{"compound": "YZn2Ga2 intermetallic", "space_group": "P4/nmm, tetragonal", "system": "(100)-oriented surface, 6.1 Å thin film", "method": "SevenNet-0 (machine-learned potential)", "surface formation energy [J m⁻²]": 0.91}